Calculated properties

With r2SCAN, we obtain for PbZrF8 [I-4m2, No. 119] a mean voltage with Li down to 1.5 V of 3.87 V, a capacity for Li down to 1.5 V of 238 mAh/g and a change of volume with Li down to 1.5 V of 26 %.

Calculations on Mo3Te5 [P6_3/mmc, No. 194] with r²SCAN+rVV10 yield a formation energy of -0.08 eV per atom.

With r²SCAN+U, we obtain for FePtInO5 [P2_1, No. 4] a formation energy of -1.42 eV per atom.

With r²SCAN+rVV10, we obtain for CuTiSbS4 [P21/m] a density of 4.16 g/cm³, an energy above competing phases of 63 meV/atom and a cohesive energy of 4.24 eV/atom.

Calculations on TiNb4Te2S6 [P-1, No. 2] with r2SCAN yield a bulk modulus of 77 GPa.

Calculations on Sc6Si [P-1, No. 2] (non-spin-polarized) with r2SCAN yield a density of 3.09 g/cm³, a cohesive energy of 4.35 eV/atom and a states at Fermi level of 1.389 per eV per atom.

Calculations on Nb4C3N [R-3m] with r2SCAN yield a bulk modulus of 307 GPa.

With r²SCAN+U, we obtain for Cu5FeSc4Ga2O13 [P-6m2, No. 187] a volume of 12.0 Å³ per atom.

With r2SCAN, we obtain for Ta3CoB4 [Pmmm, No. 47] a density of 12.84 g/cm³, an energy above competing phases of 43 meV/atom, a cohesive energy of 7.38 eV/atom and a states at Fermi level of 0.31 per eV per atom.

Calculations on MgSc2ZrO6 [Ibca] with r2SCAN yield a formation energy of -3.61 eV per atom.

With r2SCAN, we obtain for BaGd2PdO5 [P4/mbm, No. 127] a formation energy of -2.90 eV per atom.

Calculations on Cu2Be2GeO5 [Ibam] with r2SCAN yield a volume of 10.8 Å³ per atom.

Calculations on Ga [Cmcm, No. 63] with r2SCAN yield a theoretical band gap of 0.00 eV. When Ga (phase not stated) is measured, the band gap is 0 eV (a metal, no gap).

Calculations on LaAsSe [C2/m, No. 12] with r²SCAN+rVV10 yield a formation energy of -1.81 eV per atom.

Calculations on Ti5Fe2GeC5 [P4/mmm, No. 123] with PBEsol yield a magnetic moment of 0.00 μB per atom.

Calculations on Ag2Pt3S4 [P2_1/c, No. 14] with r²SCAN+rVV10 yield a magnetic moment of 0.00 μB per atom.

Calculations on CsBi2VO6 [P-1, No. 2] with r²SCAN+rVV10 yield a shear modulus of 12 GPa and a Young's modulus of 33 GPa.

With r²SCAN+U, we obtain for Sr2YMn2FeO9 [P-3c1, No. 165] a theoretical band gap of 1.21 eV.

With r²SCAN+DMFT at 600 K with a fixed double counting, we obtain for Cr2GeC [R-3m, No. 166] (double counting: fixed, bands: r2scan, kelvin: 600) a magnetic ions' share of the states at the poorer edge of the gap by DMFT, taken as 0 if there is no gap or a wide band sets it of 0.00 %.

With PBEsol, we obtain for Nb2FeC [R-3m, No. 166] a density of 7.96 g/cm³, an energy above competing phases of 259 meV/atom and a states at Fermi level of 0.58 per eV per atom.

Calculations on Sr4Rh2Se5F4 [Pc, No. 7] (non-spin-polarized) with r2SCAN yield a formation energy of -2.37 eV per atom.

Calculations on Mg3O2(SeO3) [P-1] with r²SCAN+rVV10 yield a formation energy of -2.29 eV per atom.

With r2SCAN, we obtain for a (011)-oriented surface of NiPt [Pmma, No. 51] a surface energy of 1.89 J/m².

With r²SCAN+U, we obtain for VOF [Pmn2_1, No. 31] a formation energy of -2.85 eV per atom.